## rhombohedral ordered In0.8Ga0.2As (R3m)
MACE-MPA-0+D3(BJ) (machine-learned potential) results
lowest optical phonon at the zone centre (negative if imaginary): 30.06 cm⁻¹

## monoclinic In2SSe2 (Cm), free-standing 2D crystal, 1 layer
HSE06@PBE results
remark: doubtful
ionization potential: 6.73 eV